DFT results

Crystal; Space group; Case; Theory; Calculated widest gap near the Fermi level [eV]; Calculated gap between filled and empty levels [eV]
ScIn2Ga3N6; Cm; neutral N vacancy (site 1 of 6), 36-atom supercell; HSE06; 2.327; 0.000